{"formula": "BSe", "case": "ultrathin sheet, two layers, turned 180°, Se over B", "xc": "PET-MAD-S 1.6+D3(BJ) (machine-learned potential)", "bilayer binding energy [J m-2]": 0.346}
{"formula": "ZnSnO3", "case": "ultrathin sheet, two layers, turned 180°, O over a deeper O", "xc": "r2SCAN+D3(BJ)", "bilayer binding energy [J m-2]": 0.357}